Q: What does HSE06 give for an ultrathin sheet of TaHf2Se6 (remark: doubtful)?
A: The average DOS within approximately ±0.4 eV of the Fermi level is 0.306 states/eV per atom.

Q: What does PBEsol give for trigonal BiHgRbBr6 (No. 149)?
A: The a is 7.320 Å and the lattice constant c is 7.430 Å.

Q: What does r²SCAN give for CdSnSCl2 (Cmcm) (remark: doubtful: it includes the strain energy of another functional's geometry)?
A: The formation energy is -1.01 eV atom⁻¹.

Q: What does BEEF-vdW give for boron on the carbon site (B(C)) in tetragonal Mo2CaGe2C (No. 123) (site fraction 1/4)?
A: The average DOS within approximately ±0.4 eV of the Fermi level is 0.481 states/eV per atom.

Q: What does HSE06 give for the (010) orthorhombic MgCaSrP2 surface (No. 36) (8.2 Å thick)?
A: The average distance from each atom to its closest neighbor is 2.689 Å, the vertical distance between the film's topmost and bottommost nuclei is 6.140 Å and the minimum interatomic distance is 2.450 Å.

Task: estimate the r²SCAN result for orthorhombic Ga2MoSbO8 (No. 65) (remark: not the ground state).
Answer: a 6.387 Å, cell parameter along the b axis 6.517 Å, lattice constant c 6.171 Å, volumetric mass density 6.273 g/cm^3, average distance from each atom to its closest neighbor 1.957 Å and average nearest-neighbor distance around Mo (CN = 6) 1.966 Å

Task: estimate the vdW-DF-cx result for the (110) cubic InRh2Fe surface (No. 225) (6.5 Å thick).
Answer: total magnetic moment per atom 1.08 μ_B/atom

Q: What does PBEsol give for the (100) tetragonal CuCsF3 surface (No. 127) (6.4 Å thick) (remark: doubtful)?
A: The workfunction is 5.61 eV.

Task: estimate the HSEsol result for the (110) orthorhombic SiSn surface (No. 58) (slab thickness 9.8 Å, H-passivated).
Answer: ionization potential (IP) 5.11 eV

Q: What does HSE06 give for orthorhombic AgYBaSSe2 (No. 63)?
A: The CBM effective mass is 0.55 m_e.

Task: estimate the HSE06 result for the neutral zinc vacancy (Vac(Zn)) in cubic ZnRu2V (No. 225) (32 atoms per supercell, pure elements as reference) (remark: doubtful: it includes the strain energy of another functional's geometry).
Answer: defect formation energy 3.24 eV

Q: What does HSE06 give for tetragonal Rh4Sc (No. 87)?
A: The calculated E_gap is 0.00 eV.

Q: What does HSE06 give for a sheet of Sn3GeS4Se4?
A: The ionization potential (IP) is 6.50 eV.

Q: What does r²SCAN give for In2GaTe3 (I4/mmm)?
A: The atomic volume is 28.8 Å³/atom.

Q: What does HSE06 give for mercury on the indium site (Hg(In)) in rhombohedral CrInO2 (No. 166) (site fraction 1/7)?
A: The substitution energy is 1.28 eV.

Task: estimate the HISS result for monoclinic Sc5SiTe5 (No. 12).
Answer: calculated E_gap 0.00 eV

Task: estimate the N12 result for antimony on the germanium site (Sb(Ge)) (site 6 of 7) in monoclinic Ge7S2Se2Te3 (No. 8) (site fraction 1/28) (remark: doubtful: it includes the strain energy of another functional's geometry).
Answer: substitution energy 0.75 eV

Q: What does HSE06 give for TiNb2Si6 (C222) (remark: doubtful: it includes the strain energy of another functional's geometry)?
A: The formation energy is -0.62 eV atom⁻¹.

Task: estimate the rVV10 result for manganese on the indium site (Mn(In)) (site 2 of 2) in triclinic In2Te5 (No. 1) (site fraction 1/8).
Answer: total magnetization of the cell 4 μ_B and maximum local spin moment 3.811 μ_B

Task: estimate the PBEsol result for F substituting for O (site 3 of 3) in CuInO3 (R3m) (1 in 21).
Answer: substitution energy -1.21 eV

Q: What does r²SCAN give for the (010) orthorhombic MoTiHf2N2 surface (No. 38) (3.7 Å thick)?
A: The workfunction is 3.76 eV.

Q: What does PBEsol give for a neutral Y vacancy in YRhInGa4 (P4/mmm) (28-atom cell)?
A: The average DOS within approximately ±0.4 eV of the Fermi level is 0.341 states/eV per atom.

Task: estimate the optB86b-vdW result for silver on the titanium site (Ag(Ti)) (site 2 of 3) in monoclinic Ni6Ti5Mg (No. 12) (site fraction 1/10) (remark: doubtful: it includes the strain energy of another functional's geometry).
Answer: substitution energy 0.29 eV

Q: What does rev-vdW-DF2 give for a neutral nitrogen interstitial defect (N(i)) in hexagonal Rh6WV (No. 187) (24 atoms per supercell, pure elements as reference) (remark: doubtful: it includes the strain energy of another functional's geometry)?
A: The defect formation energy is 1.44 eV.